Calculated properties

Within PBE+D3(BJ), CuPt-ordered Ga2PAs (space group R3m) is found to have a calculated band gap Eg of 1.20 eV. In the lab, GaP0.5As0.5 (alloy, F-43m) shows a band gap of 2.05 eV.